Mg/Zr co-substituted wurtzite GaN with cation-site fractions of 4.17% Mg and 4.17% Zr, σ = 0, single SQS configuration, Ga₄₄Mg₂Zr₂N₄₈ by HSE06 (remark: not checked against measurements) -> stiffened longitudinal acoustic velocity along c 7.90 km s⁻¹
wurtzite Al₀.₆₇Sc₀.₃₃N containing 2.08 at.% gadolinium relative to total cations, σ = 0, single SQS configuration, Al₃₁Sc₁₆GdN₄₈ by r2SCAN+rVV10 -> stiffened longitudinal acoustic velocity along c 8.58 km s⁻¹
wurtzite Al₀.₇₅Sc₀.₂₅N containing 16.7 at.% lanthanum relative to total cations, (0001) film, in-plane biaxial strain -2%, a single quasi-random Al₂₈Sc₁₂La₈N₄₈ configuration by LDA (remark: not checked against measurements) -> stiffened longitudinal acoustic velocity along c 7.74 km s⁻¹
wurtzite AlN with Zn on 8.33% of the cation sites and Hf on 8.33% of the cation sites, (0001) film at +3% biaxial strain, one quasi-random Al40Zn4Hf4N48 cell by r2SCAN (remark: not checked against measurements) -> stiffened longitudinal acoustic velocity along c 8.40 km s⁻¹
wurtzite GaN containing 25 at.% scandium relative to total cations, (0001) film, in-plane biaxial strain +3%, a single quasi-random Ga₃₆Sc₁₂N₄₈ configuration by r2SCAN+rVV10 (remark: not checked against measurements) -> stiffened longitudinal acoustic velocity along c 6.99 km s⁻¹
Ca/Hf co-substituted wurtzite GaN with cation-site fractions of 12.5% Ca and 12.5% Hf, σ = 0, single SQS configuration, Ga₃₆Ca₆Hf₆N₄₈ by r2SCAN (remark: not checked against measurements) -> stiffened longitudinal acoustic velocity along c 6.52 km s⁻¹
Sr/Hf co-substituted wurtzite GaN with cation-site fractions of 25% Sr and 25% Hf, σ = 0, single SQS configuration, Ga₂₄Sr₁₂Hf₁₂N₄₈ by r2SCAN (remark: not checked against measurements) -> stiffened longitudinal acoustic velocity along c 5.16 km s⁻¹
Zn/Zr co-substituted wurtzite AlN with cation-site fractions of 16.7% Zn and 16.7% Zr, σ = 0, single SQS configuration, Al₃₂Zn₈Zr₈N₄₈ by HSE06 -> stiffened longitudinal acoustic velocity along c 8.36 km s⁻¹
wurtzite AlN:Mg,Zr (12.5 cation% Mg, 12.5 cation% Zr, dopants filling adjacent basal cation planes sequentially), fully relaxed Al₃₆Mg₆Zr₆N₄₈ supercell by r2SCAN -> stiffened longitudinal acoustic velocity along c 9.66 km s⁻¹
wurtzite Al0.67Sc0.33N with Ca on 2.08% of the cation sites and Ti on 2.08% of the cation sites, stress-free, one quasi-random Al30Sc16TiCaN48 cell by r2SCAN -> stiffened longitudinal acoustic velocity along c 8.66 km s⁻¹
wurtzite Al₀.₈₃Sc₀.₁₇N containing 4.17 at.% lanthanum relative to total cations, σ = 0, single SQS configuration, Al₃₈Sc₈La₂N₄₈ by r2SCAN+rVV10 -> stiffened longitudinal acoustic velocity along c 9.37 km s⁻¹
wurtzite AlN with Sc on 33.3% of the cation sites, with the dopants confined to every second basal plane, stress-free, Al32Sc16N48 cell by LDA -> stiffened longitudinal acoustic velocity along c 8.76 km s⁻¹
Mg/Mo co-substituted wurtzite AlN with cation-site fractions of 37.5% Mg and 12.5% Mo, σ = 0, single SQS configuration, Al₂₄Mg₁₈Mo₆N₄₈ by HSE06 (remark: an electronic state is unsure) -> stiffened longitudinal acoustic velocity along c 7.49 km s⁻¹
wurtzite ZnO containing 33.3 at.% magnesium relative to total cations, (0001) film, in-plane biaxial strain 0%, a single quasi-random Zn₃₂Mg₁₆O₄₈ configuration by r2SCAN (remark: not checked against measurements) -> stiffened longitudinal acoustic velocity along c 6.85 km s⁻¹
wurtzite AlN with substitutional Zn (4.17% of cations) and substitutional O (4.17% of anions), σ = 0, single SQS configuration, Al₄₆Zn₂N₄₆O₂ by PBEsol -> stiffened longitudinal acoustic velocity along c 10.56 km s⁻¹
wurtzite Al0.75Sc0.25N with Si on 6.25% of the cation sites and compensating vacancies on 2.08% of the cation sites, (0001) film at -3% biaxial strain, one quasi-random Al32Sc12Si3N48 cell by LDA (remark: not checked against measurements) -> stiffened longitudinal acoustic velocity along c 9.59 km s⁻¹
Mg/Hf co-substituted wurtzite GaN with cation-site fractions of 12.5% Mg and 12.5% Hf, σ = 0, single SQS configuration, Ga₃₆Mg₆Hf₆N₄₈ by LDA (remark: not checked against measurements) -> stiffened longitudinal acoustic velocity along c 6.75 km s⁻¹
wurtzite Ga₀.₇₅Sc₀.₂₅N containing 8.33 at.% aluminum relative to total cations, σ = 0, single SQS configuration, Ga₃₂Sc₁₂Al₄N₄₈ by PBEsol (remark: not checked against measurements) -> stiffened longitudinal acoustic velocity along c 7.29 km s⁻¹
Zn/Ti co-substituted wurtzite GaN with cation-site fractions of 25% Zn and 25% Ti, σ = 0, single SQS configuration, Ga₂₄Zn₁₂Ti₁₂N₄₈ by PBEsol (remark: not checked against measurements) -> stiffened longitudinal acoustic velocity along c 7.20 km s⁻¹
wurtzite AlN with Sc on 8.33% of the cation sites, (0001) film at -1% biaxial strain, one quasi-random Al44Sc4N48 cell by r2SCAN+rVV10 (remark: not checked against measurements) -> stiffened longitudinal acoustic velocity along c 10.72 km s⁻¹
wurtzite GaN containing 16.7 at.% yttrium relative to total cations, (0001) film, in-plane biaxial strain +3%, a single quasi-random Ga₄₀Y₈N₄₈ configuration by r2SCAN (remark: not checked against measurements) -> stiffened longitudinal acoustic velocity along c 6.94 km s⁻¹
Ca/Si co-substituted wurtzite GaN with cation-site fractions of 25% Ca and 25% Si, σ = 0, single SQS configuration, Ga₂₄Ca₁₂Si₁₂N₄₈ by r2SCAN (remark: not checked against measurements) -> stiffened longitudinal acoustic velocity along c 7.72 km s⁻¹
wurtzite GaN containing 16.7 at.% indium relative to total cations, (0001) film, in-plane biaxial strain +3%, a single quasi-random Ga₄₀In₈N₄₈ configuration by LDA (remark: not checked against measurements) -> stiffened longitudinal acoustic velocity along c 7.23 km s⁻¹
wurtzite GaN with Mg on 4.17% of the cation sites and O on 4.17% of the anion sites, stress-free, one quasi-random Ga46Mg2N46O2 cell by LDA (remark: not checked against measurements) -> stiffened longitudinal acoustic velocity along c 8.04 km s⁻¹
wurtzite AlN with Ca on 16.7% of the cation sites and Zr on 16.7% of the cation sites, stress-free, one quasi-random Al32Ca8Zr8N48 cell by PBEsol -> stiffened longitudinal acoustic velocity along c 7.92 km s⁻¹
Be/Ti co-substituted wurtzite GaN with cation-site fractions of 16.7% Be and 16.7% Ti, σ = 0, single SQS configuration, Ga₃₂Be₈Ti₈N₄₈ by HSE06 (remark: not checked against measurements) -> stiffened longitudinal acoustic velocity along c 7.82 km s⁻¹
Ca/Ge co-substituted wurtzite AlN with cation-site fractions of 4.17% Ca and 4.17% Ge, σ = 0, single SQS configuration, Al₄₄Ca₂Ge₂N₄₈ by r2SCAN+rVV10 -> stiffened longitudinal acoustic velocity along c 10.66 km s⁻¹
wurtzite AlN with Mg on 6.25% of the cation sites and Mo on 2.08% of the cation sites, stress-free, one quasi-random Al44Mg3MoN48 cell by r2SCAN+rVV10 -> stiffened longitudinal acoustic velocity along c 10.52 km s⁻¹
wurtzite AlN with O on 6.25% of the anion sites and compensating vacancies on 2.08% of the cation sites, (0001) film at +3% biaxial strain, Al47N45O3 cell by LDA (remark: not checked against measurements) -> stiffened longitudinal acoustic velocity along c 9.93 km s⁻¹
Zn/Si co-substituted wurtzite GaN with cation-site fractions of 8.33% Zn and 8.33% Si, (0001) film, in-plane biaxial strain -2%, a single quasi-random Ga₄₀Zn₄Si₄N₄₈ configuration by PBEsol (remark: not checked against measurements) -> stiffened longitudinal acoustic velocity along c 8.28 km s⁻¹
Li/Si co-substituted wurtzite GaN with cation-site fractions of 2.08% Li and 4.17% Si, σ = 0, single SQS configuration, Ga₄₅Si₂LiN₄₈ by r2SCAN+rVV10 (remark: not checked against measurements) -> stiffened longitudinal acoustic velocity along c 8.21 km s⁻¹
wurtzite AlN with In on 50% of the cation sites, stress-free, one quasi-random Al24In24N48 cell by LDA -> stiffened longitudinal acoustic velocity along c 7.53 km s⁻¹